{"formula": "vitreous MgSiO3", "case": "one triplet O2 molecule, at one cell's bottleneck, in a ring of 1 Mg, 4 Si and 5 O atoms, centred 1.8 Å from the nearest atom of the undisturbed glass, closest contact O to Mg 2.14 Å, at the transition state", "xc": "r²SCAN+rVV10", "remark": "a learned potential made the glass; the search can miss sites where the gas takes an electron or reacts; a lower path may be missing", "net AIM charge on the molecule [e]": -0.22, "fraction of the free-molecule spin retained on the molecule": 0.90, "molecular bond length d [Å]": 1.247, "greatest distance moved by any atom of the glass [Å]": 0.66, "strain energy of the glass network [eV]": 1.12}
{"formula": "O-vacancy defect near the GeO2/Ge(001) interface, structure 2", "case": "1.5 Å into the Ge from interface 1, total charge 0, reaction: Ge-Ge + H2 → Ge-H + H-Ge", "xc": "HISS", "remark": "one path at one site in one model; not checked against measurements", "ΔE_IS vs. neutral site + H2(g) [eV]": 0.06, "apparent activation energy relative to the separated neutral site and gas-phase H2 [eV]": 2.79}
{"formula": "elementary step IrF6* → IrF5* + F* on CO-covered Ir(211) with 7.3 preadsorbed CO per nm²", "case": "1.09 nm² cell", "xc": "harmonic transition-state theory on optB88-vdW//rev-vdW-DF2", "remark": "the same calculation in rev-vdW-DF2 missed its lab check on clean surfaces' barriers; the layer has a lower arrangement that the search missed; the barrier may be too high, as the path starts above the reactants' lowest state; the layer rearranges into a higher form than its reference, and a lower one may exist; may be too fast, as any rise to the separated fragments isn't counted", "log10 of the forward rate constant in s⁻¹ at 200 °C": 4.7, "log10 of the forward rate constant in s⁻¹ at 300 °C": 6.0, "log10 of the forward rate constant in s⁻¹ at 400 °C": 7.0}
{"formula": "a-InGaZnO (In:Ga:Zn = 10:1:1)", "case": "O atom (neighbours Zn at 1.90 Å (which has 5 O), In at 2.13 Å (5 O), In at 2.14 Å (6 O)), defect-free, quenched sample 5, 1 eV broadening, energy scale calibrated to ZnO's measured peak", "xc": "LAK with a full core hole on r²SCAN geometries", "remark": "not checked against measurements; a learned potential made the glass", "cross section at the 1st of 5 maxima in the O K-edge NEXAFS spectrum [Mb]": 0.71, "O K-edge absorption cross section at the 2nd of 5 peaks [Mb]": 0.76, "maximum cross-section of the 3rd of 5 peaks in the O K-edge absorption spectrum [Mb]": 0.66, "O K-edge XAS intensity at the top of peak 4 of 5 (as a cross section) [Mb]": 0.42, "O K-edge XAS intensity at the top of peak 5 of 5 (as a cross section) [Mb]": 0.42}
{"formula": "InAl3P4", "sg": "P-43m", "case": "interstitial Si, an ordered alloy", "xc": "DD-RSH-CAM", "remark": "a lower state may be missing; the guest may have taken a host atom's site; this method missed its lab check", "highest thermodynamically stable charge state [e]": 4}
{"formula": "SiO2 on Si(110)", "case": "Si atom (bonded to 1 O at 1.66 Å and 3 Si at 2.32 to 2.35 Å; 4.3 Å from the defect's centre; 1.1 Å into the Si from the interface) at interstitial H (charge -1; 2.6 Å into the Si from the interface) in a stack", "xc": "r²SCAN ΔSCF on HSE06 geometries", "remark": "atoms' shifts narrowly missed their lab check; one small model of the interface; the frozen core made Si's shifts 12% too large in test molecules", "XPS binding-energy shift of Si 2p from the same atom's defect-free value [eV]": -0.45}
{"formula": "Ag", "sg": "Fm-3m", "case": "in tension along [100], other stresses relaxed", "xc": "GGA-PBEsol", "remark": "the same calculation in r2SCAN missed its lab check; in r2SCAN an instability sets in before the peak", "ideal tensile strength σ_ideal at the first Cauchy stress maximum [GPa]": 16.4}
{"formula": "tetragonal O4SiZr", "sg": "I4_1/amd, #141", "case": "N-for-O substitution (NO), net spin 1 μB at charge +4 and 2 μB at charge +3", "xc": "DD-r²SCAN", "remark": "it has rearranged away from the named sites; the same atoms are lower as another defect; one charge is never the lowest (negative U)", "mass-weighted structural difference ΔQ = (Σ m_i ΔR_i²)^½ between charge states +4 and +3 [amu^½ Å]": 9.64, "maximum atomic displacement between charge states +4 and +3 [Å]": 1.25}
{"formula": "bare tetragonal SrTiO3(001), TiO2-ended", "case": "recoil ejection of Sr from the surface, kick along the outward normal to the Sr atom, which has 12 Sr-O bonds to the surface and lies 1.85 Å below the highest atom, 1.21 nm² cell at 0 K, one trajectory after a recoil of 21.69 eV", "xc": "r²SCAN molecular dynamics", "site-projected magnetic moment of the Sr (atomic spheres) at 139.5 fs [μB]": 0.09, "site-projected magnetic moment of the Sr (atomic spheres) at 160.5 fs [μB]": 0.10, "site-projected magnetic moment of the Sr (atomic spheres) at 184.5 fs [μB]": 0.08}
{"formula": "gaseous HfOI", "case": "name: iodooxohafnium", "xc": "binary-encounter-Bethe (BEB) theory on G0W0 levels//ωB97X-D3(BJ)", "remark": "not checked against measurements", "total cross section for ionization by electron impact at 50 eV [Å²]": 12.0, "total cross section for ionization by electron impact at 70 eV [Å²]": 12.1, "total cross section for ionization by electron impact at 100 eV [Å²]": 11.4, "total cross section for ionization by electron impact at 200 eV [Å²]": 8.68, "total cross section for ionization by electron impact at 500 eV [Å²]": 4.97, "total cross section for ionization by electron impact at 1000 eV [Å²]": 2.99}
{"formula": "amorphous InGaO_x (In/Ga = 1/5)", "case": "O atom (bonded to 1 In and 2 Ga; 2.75 Å from the defect) at interstitial H (charge -1; as a hydroxyl; nearest metals Ga at 2.6 Å, Ga at 2.7 Å, Ga at 2.8 Å, Ga at 2.9 Å and Ga at 3.0 Å)", "xc": "LAK on r²SCAN geometries", "remark": "such values missed their lab check; a learned potential made the glass; metals trap two of the electrons, and in HSE06 such forms are almost never as stable as charge +1; includes a lasting rearrangement of the glass", "C_Q (e²qQ/h) of ¹⁷O [MHz]": 5.72}
{"formula": "reaction Mo((CH3)3CN)2Cl2* → Mo((CH3)3CN)2Cl* + Cl* on Mo(110) precovered with 2.3 (CH3)3CN per nm²", "case": "1.75 nm² cell", "xc": "harmonic transition-state theory on rev-vdW-DF2", "remark": "this method missed its lab check on clean surfaces' barriers; the saddle has no imaginary mode on a rigid slab; may be too fast, as any rise to the separated fragments isn't counted", "log10 of the reactive uptake coefficient at 300 °C, excluding site blocking by the layer": 0.0}